Computed values

Q: What does PBE+D3(BJ) give for RuOCl2 (space group Immm)?
A: The Fermi-surface average of v_F is 7.005 10⁵ m/s.

In the lab, bulk Sb2Se1.5Te1.5 (alloy) shows an optical gap of 0.09 eV (optical properties).
Q: What does DFT-HSE06 give for a two-dimensional (2D) nanosheet of monoclinic ordered Sb2Se1.5Te1.5 (space group Pm) (number of layers: 2)?
A: The computed electronic band gap is 0.8 eV.

Task: estimate the DFT-PBEsol result for a (100)-oriented O'3-NaNiO2 surface (10.0 Å slab).
Answer: EA 5.0 eV

Q: What does SCAN give for Fe at the Ga position (Fe_Ga) in cubic GaAs (site fraction 1/16)?
A: The cell spin magnetic moment is 5 μB and the highest spin moment of any atom is 3.554 μB.

Q: What does DFT-r2SCAN give for Te at the S position (Te_S) in tetragonal V5S4 (space group I4/m) (site fraction 1/12)?
A: The near-Fermi-level density of states (DOS, window half-width ≈ 0.4 eV) is 0.619 states/eV per atom.

Task: estimate the r2SCAN+D4 result for a two-dimensional (2D) nanosheet of rhombohedral In2S3 (space group R-3m) (1-layer).
Answer: EA 5.8 eV

Task: estimate the DFT-PBE result for Ca at the Pb position (Ca_Pb) in rhombohedral PbFe2ZrO6 (space group R3) (site fraction 1/4).
Answer: cell spin magnetic moment 0.000 μB and highest spin moment of any atom 3.738 μB

Q: What does RPBE give for the (11-20) surface of Ca2NI (space group R-3m) (5.6 Å film)?
A: The EA is 2.4 eV.

Q: What does DFT-PBEsol give for N at the O position (N_O) (site 3 of 4) in monoclinic TiSiO4 (space group P21) (doped with 4.17% nitrogen)?
A: The cell spin magnetic moment is 1 μB and the highest spin moment of any atom is 0.495 μB.

Task: estimate the RPBE result for a two-dimensional (2D) nanosheet of orthorhombic ordered W0.5Mo0.5O3 (space group Pmc21) (number of layers: 3) (remark: doubtful).
Answer: ionization potential 8.6 eV

Experiment gives bulk Si (diamond structure, Fd-3m) a band gap of 1.1 eV (0 K).
Q: What does DFT-PBEsol give for a (001)-oriented diamond cubic Si surface (5.4 Å thick hydrogen-passivated film)?
A: The computed electronic band gap is 1.9 eV.

Q: What does PBE+D3(BJ) give for monoclinic ZrBr2Cl2 (space group P2)?
A: The mean nearest-neighbor distance d_NN(Cl) is 2.415 Å and the mean nearest-neighbor distance d_NN(Br) is 2.562 Å.